triclinic palladium rhodium selenide Pd8RhSe15 [No. 1]
functional: r2SCAN+rVV10
theoretical density: 7.54 g/cc
decomposition energy (negative if stable): 129 meV/atom
cohesive energy (E_coh): 3.65 eV per atom
total density of states (TDOS) at E_F: 0.49 per eV per atom

cubic cerium platinum antimonide Ce3Pt3Sb4 [No. 220]
functional: r2SCAN+rVV10
theoretical density: 10.58 g/cc
decomposition energy (negative if stable): -25 meV/atom
cohesive energy (E_coh): 5.42 eV per atom

orthorhombic SrMgF4 (strontium magnesium fluoride) [No. 36]
functional: r²SCAN
theoretical density: 3.94 g/cc
decomposition energy (negative if stable): 18 meV/atom
cohesive energy (E_coh): 5.18 eV per atom
measured: SrMgF4 (Cmcm): density = 3.9 g/cm³ (X-ray density, X-ray powder diffraction)

c-zirconium(IV) nitride
functional: r²SCAN
theoretical density: 7.04 g/cc
decomposition energy (negative if stable): 61 meV/atom
cohesive energy (E_coh): 6.92 eV per atom
measured: density = 7.15 g/cm³ (cubic (c-Zr3N4))

orthorhombic AcAu3Zn2 intermetallic [No. 63]
functional: r²SCAN
theoretical density: 12.53 g/cc
decomposition energy (negative if stable): -23 meV/atom
cohesive energy (E_coh): 3.40 eV per atom
total density of states (TDOS) at E_F: 0.31 per eV per atom

monoclinic barium europium fluoride BaEuF5 [No. 15]
functional: r²SCAN
theoretical density: 5.87 g/cc
decomposition energy (negative if stable): -7 meV/atom
cohesive energy (E_coh): 5.33 eV per atom

hexagonal hafnium selenide Hf3Se2 [No. 194]
functional: r2SCAN+D4
theoretical density: 11.44 g/cc
decomposition energy (negative if stable): -1 meV/atom
total density of states (TDOS) at E_F: 0.21 per eV per atom

rhombohedral iron cobalt gallium germanide Fe4Co8Ga3Ge [No. 166]
functional: r²SCAN
theoretical density: 8.87 g/cc
decomposition energy (negative if stable): -1 meV/atom
cohesive energy (E_coh): 4.55 eV per atom
total density of states (TDOS) at E_F: 0.26 per eV per atom

rhombohedral bismuth magnesium manganese oxide Bi2MgMnO6 [No. 146]
functional: r2SCAN+U
theoretical density: 8.24 g/cc
decomposition energy (negative if stable): 11 meV/atom

NbGa2 [I41/amd]
functional: r²SCAN
theoretical density: 7.99 g/cc
decomposition energy (negative if stable): 39 meV/atom
cohesive energy (E_coh): 4.38 eV per atom
total density of states (TDOS) at E_F: 0.34 per eV per atom

LaPt3As [P4/nmm]
functional: r²SCAN
theoretical density: 13.72 g/cc
decomposition energy (negative if stable): 36 meV/atom
cohesive energy (E_coh): 5.77 eV per atom
total density of states (TDOS) at E_F: 0.36 per eV per atom

Y2SbSe [Pmmn]
functional: r²SCAN
theoretical density: 5.83 g/cc
decomposition energy (negative if stable): 9 meV/atom
cohesive energy (E_coh): 5.04 eV per atom
total density of states (TDOS) at E_F: 0.35 per eV per atom